{"compound": "HfSSi", "space_group": "#129", "system": "+2% biaxial strain in the (001) plane, other dimensions held", "method": "DFT (PBEsol)", "remark": "without LO-TO splitting", "top zone-centre optical mode [1/cm]": 332}
{"compound": "AlAsPTl", "space_group": "#160", "method": "DFT (LDA)", "min. optical phonon freq. at Γ (imag. as negative) [1/cm]": 50.92}
{"compound": "MoSe₄V", "space_group": "#187", "system": "on the lattice of MoVS4", "method": "rev-vdW-DF2", "magnetic moment per atom [μB/atom]": 0.08}
{"compound": "CHfN₄Nb₃Zr", "space_group": "#44", "system": "-3% biaxial strain in the (001) plane, other dimensions held", "method": "DFT (PBE)", "electronic density of states near the Fermi level (within about 0.2 eV) [states/eV per atom]": 0.380, "strain energy [meV/atom]": 46.95, "mean biaxial stress (tension positive) [GPa]": -23.27}
{"compound": "Cd₅SSe₂Te₂", "space_group": "#160", "system": "-3% biaxial strain in the (0001) plane", "method": "PET-OMat-S (machine-learned potential)", "atomic volume [Å3/atom]": 30.5}
{"compound": "AuRhSn₂Zr₂", "space_group": "#160", "method": "DFT (PBEsol)", "second-order elastic constant C13 [GPa]": 88.62, "second-order elastic constant C33 [GPa]": 222.6, "second-order elastic constant C44 [GPa]": 58.16, "Poisson's ratio νH in the Hill approximation": 0.302, "polycrystalline longitudinal elastic wave velocity vl [km s⁻¹]": 4.787, "transverse elastic wave velocity in the polycrystal [km s⁻¹]": 2.549}
{"compound": "Ta3Ti2WN6", "space_group": "P3", "system": "+2.4% biaxial strain in the (0001) plane", "method": "DFT (PBE)", "cell length a [Å]": 5.298, "c-axis lattice parameter [Å]": 5.700, "crystallographic density Dx [g cm⁻³]": 10.86, "mean NN distance [Å]": 2.082, "shortest Ta–X distance (X in the first shell) [Å]": 2.167, "distance from Ta to its farthest first-shell neighbor [Å]": 2.191}
{"compound": "Al₂CuNi₂", "space_group": "#156", "method": "MACE-MPA-0 (machine-learned potential)", "remark": "without LO-TO splitting", "top zone-centre optical mode [1/cm]": 362}